compound & space group & theory & result \\
\hline
Sr₃B₂N₄ & Pm3̄m, no. 221 & r²SCAN & average partial charge on strontium by Bader partitioning 1.56 e; average partial charge on boron by Bader partitioning 2.10 e; average partial charge on nitrogen by Bader partitioning -2.21 e \\
C15H16N5O3 & P-1 & r²SCAN+rVV10 & average partial charge on carbon by Bader partitioning 0.37 e; average partial charge on hydrogen by Bader partitioning 0.15 e; average partial charge on oxygen by Bader partitioning -1.23 e; average partial charge on nitrogen by Bader partitioning -0.86 e \\
YRuCu & Cmcm, no. 63 & r²SCAN & average partial charge on yttrium by Bader partitioning 1.59 e; average partial charge on ruthenium by Bader partitioning -0.93 e; average partial charge on copper by Bader partitioning -0.67 e \\
DyHoNBr3 & C2/m & r²SCAN+rVV10 & average partial charge on dysprosium by Bader partitioning 2.00 e; average partial charge on holmium by Bader partitioning 1.93 e; average partial charge on nitrogen by Bader partitioning -1.80 e; average partial charge on bromine by Bader partitioning -0.71 e \\
Sc₃Zr₃In & P6₃/m, no. 176 & r²SCAN & average partial charge on scandium by Bader partitioning 1.12 e; average partial charge on zirconium by Bader partitioning -0.45 e; average partial charge on indium by Bader partitioning -1.96 e \\
Rb₃AuBi₂ & C2/c, no. 15 & r²SCAN+rVV10 & average partial charge on rubidium by Bader partitioning 0.73 e; average partial charge on gold by Bader partitioning -0.77 e; average partial charge on bismuth by Bader partitioning -0.71 e \\
CsEuBi & P4/nmm & r²SCAN+rVV10 & average partial charge on cesium by Bader partitioning 0.68 e; average partial charge on europium by Bader partitioning 1.19 e; average partial charge on bismuth by Bader partitioning -1.86 e \\
CrMn₂Zn & Fm3̄m, no. 225 & r²SCAN & average partial charge on chromium by Bader partitioning 0.11 e; average partial charge on manganese by Bader partitioning 0.16 e; average partial charge on zinc by Bader partitioning -0.42 e \\